At the RPA@r2SCAN level, anatase-type SnO2 shows a structural energy difference relative to the Pbcn form of 84.57 meV/atom. At the PBEsol+U level, rutile TiO2 [P42/mnm, no. 136] (remark: doubtful: it includes the strain energy of another functional's geometry) shows a structural energy difference relative to the Pbcn form of 0.310 meV/atom.